Crystal	Case	Theory	Remark	Infrared intensity (per cell, field normal to the surface) [km/mol]
low-cristobalite SiO2(101) (single-silanol coverage: 4.9 nm⁻²)	band of the torsion of OH bonded to Si (one mode per cell) at the reacting site before the step Hf-O-H* + ZnEt2 → Hf-O-ZnEt* + C2H6 (earlier: HfCl4 binds at O-H and loses Cl as HCl, then H2O replaces the grafted group's Cl with OH, releasing HCl (three times)), 1.6 nm² cell	r2SCAN+rVV10	not checked against measurements	23